crystal; system; method; remark; Hirshfeld atomic charge of Nb [e]; Hirshfeld charge on each F atom [e]; Hirshfeld charge on the tert-butylamido ligand [e]; Nb Hirshfeld spin population; Hirshfeld spin population per F atom; Hirshfeld spin population on the tert-butylamino group
gaseous NbF4(NHtBu)⁺; doublet, cation of: (tert-butylamido)tetrafluoroniobium; ωB97X-D3(BJ); the ion is at best metastable; 1.24; -0.16; 0.42; 0.03; 0.01; 0.94